Relaxed structures from a DFT study of interstitial K at the 90° Shockley partial in Si (Fd-3m)

They can include metastable forms and reference structures, such as a clean host or a free molecule. Learned potentials proposed many of the starting structures, and made any amorphous part.

The defect in the dipole's cell (KSi576, net moment 1 μB), relaxed in r2SCAN:
577
Lattice="18.8433 -18.9121 -0.0004 21.0148 18.9121 -0.0003 0 0 15.3992" pbc="T T T"
Si 16.471 -12.98 0.041
Si 23.087 -12.995 0.042
Si 18.684 -12.197 0.035
Si 25.259 -12.164 0.035
Si 11.946 -9.821 0.029
Si 9.705 -5.784 0.046
Si 30.824 3.514 -0.001
Si 30.743 5.885 0.025
Si 32.984 6.702 0.041
Si 26.254 9.062 0.001
Si 28.493 9.865 0.031
Si 15.171 12.167 0.032
Si 21.754 12.213 0.037
Si 17.345 12.998 0.038
Si 23.968 13.001 0.047
Si 21.017 -16.152 0.097
Si 16.596 -15.34 0.074
Si 7.474 -6.65 0.051
Si 9.694 -3.369 0.067
Si 31.792 -2.926 0.118
Si 5.068 -2.747 0.106
Si 35.411 2.765 0.076
Si 8.65 2.896 0.127
Si 4.348 3.566 0.099
Si 17.251 15.349 0.085
Si 23.872 15.36 0.089
Si 19.426 16.162 0.092
Si 37.972 -0.39 0.169
Si 2.489 0.403 0.186
Si 35.726 0.408 0.214
Si 4.744 -0.391 0.257
Si 31.316 -0.674 0.494
Si 9.091 0.619 0.531
Si 28.863 -0.883 1.443
Si 11.358 0.628 1.425
Si 15.737 -0.395 1.692
Si 24.638 0.402 1.711
Si 26.333 -5.979 1.849
Si 26.351 -3.655 1.811
Si 13.146 -3.471 1.824
Si 19.894 -3.538 1.829
Si 28.582 -3.114 1.793
Si 15.445 -2.74 1.819
Si 22.127 -2.736 1.822
Si 22.385 -0.384 1.762
Si 17.996 0.396 1.757
Si 18.28 2.744 1.818
Si 24.954 2.746 1.829
Si 11.777 2.909 1.784
Si 27.248 3.494 1.836
Si 13.991 3.595 1.803
Si 20.514 3.551 1.832
Si 14.055 5.932 1.843
Si 21.938 -9.858 1.918
Si 15.314 -9.809 1.927
Si 28.522 -9.8 1.867
Si 24.131 -9.063 1.908
Si 17.542 -9.039 1.917
Si 30.741 -6.795 1.863
Si 17.564 -6.68 1.875
Si 24.133 -6.728 1.869
Si 19.794 -5.896 1.868
Si 13.085 -5.85 1.878
K 29.845 1.518 1.889
Si 20.628 5.91 1.869
Si 27.338 5.872 1.887
Si 16.259 6.704 1.866
Si 22.861 6.703 1.879
Si 9.689 6.796 1.861
Si 16.282 9.048 1.906
Si 22.897 9.066 1.918
Si 11.907 9.802 1.867
Si 18.478 9.855 1.917
Si 25.128 9.851 1.93
Si 17.71 -16.143 2.019
Si 19.904 -15.351 2.015
Si 13.136 -12.953 1.98
Si 19.79 -12.998 1.968
Si 15.357 -12.171 1.964
Si 21.985 -12.208 1.962
Si 10.818 -9.017 1.957
Si 10.827 -6.614 1.959
Si 32.921 -5.99 1.966
Si 6.317 -5.883 1.981
Si 32.869 -3.661 2.035
Si 6.245 -3.511 2.018
Si 35.001 -2.772 2.02
Si 8.466 -2.648 2.028
Si 5.444 2.768 2.035
Si 32.184 2.815 2.036
Si 34.359 3.608 2.02
Si 7.571 3.66 2.04
Si 7.511 5.99 1.968
Si 29.599 6.643 1.959
Si 29.61 9.046 1.959
Si 18.442 12.209 1.959
Si 25.106 12.222 1.966
Si 20.639 13.004 1.968
Si 20.537 15.36 2.012
Si 22.734 16.153 2.021
Si 1.42 -0.399 2.105
Si 39.029 0.41 2.097
Si 34.682 -0.421 2.158
Si 5.809 0.422 2.207
Si 32.449 0.346 2.304
Si 8.088 -0.311 2.39
Si 12.371 -0.304 3.419
Si 27.856 0.196 3.51
Si 14.663 0.405 3.592
Si 25.383 -2.782 3.741
Si 12.023 -2.645 3.741
Si 19.067 -0.399 3.691
Si 25.611 -0.437 3.65
Si 21.318 0.409 3.698
Si 14.995 2.748 3.72
Si 17.216 3.54 3.746
Si 10.776 3.757 3.734
Si 18.641 -9.841 3.849
Si 25.226 -9.83 3.839
Si 20.853 -9.054 3.84
Si 27.423 -9.056 3.795
Si 14.177 -9.038 3.849
Si 14.199 -6.66 3.808
Si 20.873 -6.698 3.8
Si 27.42 -6.737 3.78
Si 29.647 -6.076 3.786
Si 16.453 -5.898 3.796
Si 23.083 -5.905 3.792
Si 29.657 -3.776 3.765
Si 23.168 -3.553 3.756
Si 16.547 -3.537 3.751
Si 18.807 -2.751 3.752
Si 21.597 2.76 3.755
Si 23.856 3.551 3.759
Si 17.323 5.896 3.787
Si 23.966 5.914 3.801
Si 10.782 6.061 3.774
Si 13.001 6.736 3.773
Si 19.537 6.701 3.798
Si 26.221 6.685 3.814
Si 13.005 9.055 3.794
Si 19.571 9.059 3.837
Si 15.201 9.833 3.837
Si 21.785 9.853 3.848
Si 21.017 -16.152 3.95
Si 16.598 -15.34 3.95
Si 16.471 -12.981 3.898
Si 23.087 -12.994 3.894
Si 18.683 -12.199 3.89
Si 25.259 -12.162 3.887
Si 11.937 -9.834 3.882
Si 7.474 -6.649 3.901
Si 9.705 -5.784 3.896
Si 9.695 -3.369 3.917
Si 31.77 -2.857 3.944
Si 28.268 2.661 3.854
Si 4.348 3.567 3.95
Si 30.729 5.837 3.904
Si 32.968 6.684 3.903
Si 26.254 9.065 3.852
Si 28.493 9.866 3.883
Si 15.17 12.166 3.886
Si 21.754 12.213 3.887
Si 17.343 13.001 3.89
Si 23.969 13.001 3.897
Si 17.247 15.354 3.944
Si 23.872 15.36 3.939
Si 19.424 16.162 3.946
Si 5.068 -2.747 3.956
Si 37.959 -0.391 4.028
Si 2.488 0.403 4.038
Si 35.414 2.767 3.979
Si 8.65 2.896 3.977
Si 30.773 3.44 3.961
Si 4.744 -0.391 4.107
Si 35.703 0.403 4.084
Si 31.323 -0.563 4.3
Si 9.092 0.619 4.381
Si 29.05 -0.618 5.303
Si 11.359 0.628 5.274
Si 15.736 -0.396 5.543
Si 22.362 -0.39 5.633
Si 17.995 0.396 5.609
Si 24.607 0.401 5.598
Si 11.777 2.909 5.633
Si 28.523 -9.802 5.718
Si 30.742 -6.801 5.719
Si 17.555 -6.692 5.727
Si 24.161 -6.697 5.721
Si 13.084 -5.851 5.729
Si 19.786 -5.903 5.721
Si 26.368 -5.93 5.702
Si 26.429 -3.592 5.668
Si 13.146 -3.471 5.674
Si 19.885 -3.545 5.684
Si 28.646 -2.904 5.651
Si 15.445 -2.741 5.67
Si 22.117 -2.742 5.679
Si 18.278 2.744 5.668
Si 24.925 2.748 5.693
Si 13.99 3.595 5.653
Si 20.513 3.552 5.683
Si 14.055 5.932 5.693
Si 20.627 5.911 5.719
Si 27.329 5.889 5.743
Si 16.259 6.703 5.716
Si 22.86 6.703 5.73
Si 9.69 6.795 5.711
Si 11.908 9.798 5.719
Si 13.103 -13.009 5.833
Si 19.796 -12.991 5.821
Si 15.329 -12.203 5.816
Si 21.992 -12.198 5.813
Si 15.298 -9.834 5.779
Si 21.95 -9.845 5.769
Si 17.528 -9.053 5.768
Si 10.815 -9.019 5.809
Si 24.145 -9.04 5.76
Si 10.826 -6.615 5.81
Si 32.912 -5.969 5.807
Si 6.317 -5.883 5.831
Si 27.208 3.515 5.757
Si 7.512 5.99 5.818
Si 29.594 6.645 5.818
Si 16.282 9.047 5.757
Si 29.608 9.046 5.811
Si 22.897 9.066 5.768
Si 18.477 9.855 5.766
Si 25.128 9.852 5.781
Si 18.441 12.21 5.809
Si 25.105 12.222 5.816
Si 20.639 13.005 5.818
Si 17.722 -16.139 5.88
Si 19.913 -15.346 5.871
Si 32.845 -3.632 5.866
Si 6.245 -3.511 5.868
Si 34.982 -2.753 5.871
Si 8.466 -2.648 5.878
Si 39.027 0.411 5.95
Si 31.984 2.668 5.894
Si 5.445 2.768 5.885
Si 34.202 3.533 5.872
Si 7.572 3.66 5.889
Si 20.536 15.36 5.864
Si 22.734 16.153 5.871
Si 1.419 -0.399 5.955
Si 34.617 -0.404 6.026
Si 5.811 0.422 6.056
Si 8.089 -0.311 6.24
Si 32.328 0.317 6.195
Si 12.37 -0.304 7.269
Si 28.025 0.309 7.288
Si 14.662 0.404 7.442
Si 19.058 -0.4 7.548
Si 25.732 -0.398 7.47
Si 27.425 -9.052 7.645
Si 20.882 -6.691 7.649
Si 27.426 -6.733 7.629
Si 29.645 -6.057 7.628
Si 16.449 -5.902 7.647
Si 23.096 -5.889 7.641
Si 29.652 -3.753 7.595
Si 16.543 -3.54 7.603
Si 23.195 -3.533 7.603
Si 18.802 -2.752 7.605
Si 25.416 -2.742 7.582
Si 12.022 -2.645 7.59
Si 21.303 0.409 7.56
Si 28.394 2.649 7.612
Si 14.994 2.746 7.569
Si 21.585 2.76 7.611
Si 17.214 3.539 7.596
Si 23.842 3.552 7.623
Si 10.777 3.757 7.584
Si 17.323 5.895 7.636
Si 10.783 6.062 7.624
Si 13.002 6.736 7.624
Si 19.536 6.702 7.648
Si 13.006 9.055 7.645
Si 16.465 -12.987 7.746
Si 23.091 -12.992 7.744
Si 18.679 -12.2 7.738
Si 25.262 -12.159 7.737
Si 11.931 -9.846 7.732
Si 18.642 -9.841 7.697
Si 25.229 -9.826 7.689
Si 14.17 -9.046 7.699
Si 20.856 -9.049 7.689
Si 14.195 -6.666 7.658
Si 9.704 -5.784 7.746
Si 30.72 5.8 7.747
Si 23.963 5.915 7.653
Si 26.216 6.69 7.673
Si 32.953 6.667 7.75
Si 19.57 9.06 7.686
Si 26.251 9.068 7.705
Si 15.199 9.841 7.682
Si 21.784 9.854 7.697
Si 28.492 9.866 7.735
Si 15.166 12.177 7.727
Si 21.753 12.214 7.737
Si 17.34 13.006 7.738
Si 23.968 13.002 7.746
Si 21.024 -16.151 7.801
Si 16.57 -15.346 7.789
Si 7.473 -6.649 7.751
Si 9.694 -3.369 7.766
Si 31.775 -2.878 7.814
Si 5.068 -2.745 7.805
Si 35.374 2.76 7.806
Si 8.652 2.897 7.826
Si 30.729 3.384 7.769
Si 4.353 3.569 7.801
Si 17.239 15.359 7.788
Si 23.872 15.361 7.789
Si 19.418 16.164 7.793
Si 37.95 -0.39 7.876
Si 2.491 0.404 7.886
Si 35.69 0.403 7.932
Si 4.745 -0.39 7.956
Si 31.325 -0.598 8.2
Si 9.092 0.619 8.23
Si 29.061 -0.611 9.141
Si 11.358 0.628 9.124
Si 15.731 -0.396 9.395
Si 24.662 0.402 9.417
Si 26.37 -5.924 9.548
Si 26.432 -3.585 9.512
Si 13.143 -3.473 9.524
Si 19.895 -3.541 9.531
Si 28.647 -2.896 9.491
Si 15.441 -2.742 9.521
Si 22.131 -2.736 9.524
Si 22.4 -0.386 9.468
Si 17.988 0.396 9.463
Si 18.272 2.745 9.52
Si 24.964 2.748 9.529
Si 11.777 2.909 9.483
Si 27.268 3.482 9.535
Si 13.991 3.592 9.502
Si 20.504 3.554 9.535
Si 14.056 5.929 9.542
Si 15.297 -9.837 9.627
Si 21.951 -9.843 9.618
Si 28.524 -9.799 9.567
Si 17.528 -9.053 9.616
Si 24.146 -9.037 9.608
Si 30.74 -6.789 9.562
Si 17.558 -6.691 9.575
Si 24.165 -6.694 9.569
Si 13.082 -5.853 9.578
Si 19.79 -5.9 9.569
Si 20.625 5.912 9.57
Si 27.338 5.865 9.584
Si 16.259 6.705 9.564
Si 22.858 6.706 9.581
Si 9.691 6.798 9.56
Si 16.282 9.05 9.602
Si 22.895 9.068 9.618
Si 11.908 9.807 9.566
Si 18.477 9.857 9.615
Si 25.125 9.858 9.631
Si 17.711 -16.14 9.717
Si 19.906 -15.347 9.714
Si 13.098 -13.015 9.678
Si 19.796 -12.992 9.668
Si 15.325 -12.207 9.664
Si 21.992 -12.197 9.661
Si 10.814 -9.022 9.657
Si 10.825 -6.618 9.659
Si 32.917 -5.976 9.66
Si 6.316 -5.879 9.679
Si 32.858 -3.644 9.727
Si 6.245 -3.509 9.717
Si 34.989 -2.754 9.725
Si 8.466 -2.647 9.727
Si 31.964 2.658 9.722
Si 5.45 2.769 9.734
Si 34.187 3.525 9.714
Si 7.576 3.661 9.739
Si 7.513 5.992 9.667
Si 29.597 6.633 9.658
Si 29.609 9.039 9.657
Si 18.441 12.211 9.656
Si 25.104 12.226 9.666
Si 20.639 13.006 9.666
Si 20.535 15.361 9.71
Si 22.732 16.154 9.719
Si 1.419 -0.398 9.801
Si 39.028 0.412 9.792
Si 34.627 -0.406 9.882
Si 5.812 0.422 9.905
Si 8.089 -0.31 10.089
Si 32.343 0.318 10.065
Si 12.368 -0.303 11.12
Si 28.044 0.303 11.146
Si 25.747 -0.394 11.315
Si 14.658 0.406 11.293
Si 29.652 -3.744 11.44
Si 25.424 -2.74 11.43
Si 12.021 -2.644 11.44
Si 19.07 -0.4 11.39
Si 21.323 0.408 11.395
Si 28.402 2.648 11.439
Si 14.992 2.748 11.421
Si 17.212 3.542 11.447
Si 10.777 3.756 11.434
Si 18.643 -9.839 11.545
Si 25.23 -9.825 11.537
Si 14.171 -9.045 11.547
Si 20.857 -9.047 11.537
Si 27.426 -9.05 11.493
Si 14.197 -6.665 11.507
Si 20.885 -6.689 11.497
Si 27.427 -6.729 11.476
Si 29.645 -6.051 11.474
Si 16.45 -5.901 11.494
Si 23.099 -5.886 11.489
Si 16.546 -3.539 11.45
Si 23.201 -3.529 11.451
Si 18.806 -2.751 11.45
Si 21.594 2.76 11.451
Si 23.853 3.551 11.452
Si 17.321 5.898 11.486
Si 23.967 5.914 11.499
Si 10.783 6.06 11.473
Si 13.003 6.733 11.47
Si 19.535 6.703 11.498
Si 26.22 6.689 11.506
Si 13.008 9.051 11.487
Si 19.57 9.061 11.536
Si 26.252 9.068 11.548
Si 15.201 9.834 11.532
Si 21.784 9.854 11.548
Si 21.023 -16.15 11.644
Si 16.574 -15.345 11.631
Si 16.468 -12.986 11.591
Si 23.091 -12.991 11.592
Si 18.681 -12.199 11.585
Si 25.262 -12.158 11.585
Si 11.932 -9.845 11.58
Si 7.472 -6.645 11.597
Si 9.704 -5.782 11.594
Si 9.694 -3.368 11.616
Si 35.381 2.76 11.642
Si 30.736 3.382 11.611
Si 4.352 3.569 11.647
Si 30.724 5.8 11.591
Si 32.955 6.669 11.596
Si 28.491 9.872 11.576
Si 15.172 12.167 11.577
Si 21.753 12.214 11.586
Si 17.343 13.004 11.588
Si 23.968 13.002 11.597
Si 17.245 15.356 11.64
Si 23.872 15.361 11.637
Si 19.422 16.163 11.643
Si 31.78 -2.88 11.666
Si 5.068 -2.746 11.655
Si 37.961 -0.39 11.722
Si 2.491 0.404 11.732
Si 8.651 2.896 11.677
Si 4.745 -0.391 11.804
Si 35.708 0.405 11.778
Si 31.341 -0.599 12.063
Si 9.091 0.618 12.081
Si 29.073 -0.613 13.007
Si 11.357 0.628 12.975
Si 15.736 -0.395 13.241
Si 28.649 -2.9 13.343
Si 22.398 -0.388 13.313
Si 17.994 0.397 13.306
Si 24.659 0.399 13.259
Si 11.776 2.909 13.335
Si 27.232 3.508 13.324
Si 28.523 -9.803 13.414
Si 30.745 -6.807 13.398
Si 17.558 -6.689 13.424
Si 24.164 -6.694 13.418
Si 19.79 -5.9 13.416
Si 26.37 -5.926 13.397
Si 13.085 -5.848 13.426
Si 26.433 -3.587 13.362
Si 13.146 -3.47 13.372
Si 19.893 -3.542 13.378
Si 15.445 -2.739 13.368
Si 22.127 -2.737 13.37
Si 18.278 2.746 13.367
Si 24.946 2.747 13.371
Si 13.989 3.595 13.354
Si 20.513 3.552 13.38
Si 14.054 5.933 13.393
Si 20.628 5.911 13.418
Si 27.336 5.885 13.427
Si 16.259 6.705 13.416
Si 22.861 6.703 13.429
Si 9.689 6.794 13.409
Si 11.91 9.793 13.409
Si 13.106 -13.011 13.521
Si 19.797 -12.991 13.516
Si 15.331 -12.204 13.51
Si 21.992 -12.197 13.51
Si 15.3 -9.833 13.475
Si 21.951 -9.843 13.466
Si 17.53 -9.052 13.464
Si 10.818 -9.014 13.504
Si 24.146 -9.038 13.457
Si 10.827 -6.612 13.507
Si 32.92 -5.989 13.508
Si 6.317 -5.882 13.53
Si 31.996 2.651 13.549
Si 7.511 5.989 13.516
Si 29.596 6.66 13.489
Si 16.282 9.048 13.454
Si 22.897 9.066 13.468
Si 29.608 9.057 13.499
Si 18.478 9.855 13.465
Si 25.128 9.851 13.48
Si 18.443 12.208 13.506
Si 25.105 12.222 13.516
Si 20.64 13.005 13.517
Si 17.722 -16.139 13.558
Si 19.913 -15.346 13.559
Si 32.865 -3.66 13.57
Si 6.244 -3.511 13.568
Si 34.992 -2.756 13.574
Si 8.465 -2.648 13.577
Si 1.424 -0.398 13.65
Si 39.037 0.413 13.639
Si 5.444 2.768 13.584
Si 34.208 3.528 13.552
Si 7.572 3.659 13.588
Si 20.539 15.36 13.56
Si 22.735 16.153 13.569
Si 34.64 -0.404 13.721
Si 5.809 0.421 13.756
Si 8.087 -0.311 13.94
Si 32.357 0.303 13.933
Si 12.371 -0.304 14.969
Si 28.022 0.301 14.982
Si 14.663 0.405 15.142
Si 19.068 -0.398 15.236
Si 25.727 -0.396 15.168
Si 21.318 0.409 15.24
Si 28.365 2.73 15.218
Si 27.422 -9.059 15.341
Si 20.88 -6.691 15.346
Si 27.42 -6.742 15.324
Si 29.649 -6.092 15.312
Si 16.456 -5.895 15.344
Si 23.093 -5.892 15.337
Si 29.662 -3.794 15.268
Si 16.549 -3.534 15.299
Si 23.19 -3.534 15.298
Si 18.808 -2.749 15.299
Si 25.409 -2.745 15.274
Si 12.023 -2.645 15.29
Si 14.995 2.748 15.27
Si 21.597 2.76 15.302
Si 17.216 3.54 15.296
Si 23.858 3.549 15.307
Si 10.775 3.757 15.285
Si 17.323 5.897 15.336
Si 23.968 5.912 15.349
Si 10.782 6.062 15.323
Si 13.001 6.737 15.323
Si 19.537 6.701 15.348
Si 13.005 9.057 15.342
Si 18.643 -9.838 15.394
Si 25.225 -9.832 15.386
Si 14.183 -9.03 15.396
Si 20.856 -9.049 15.386
Si 14.202 -6.654 15.355
Si 26.222 6.681 15.363
Si 19.571 9.059 15.386
Si 15.201 9.834 15.385
Si 21.785 9.853 15.397
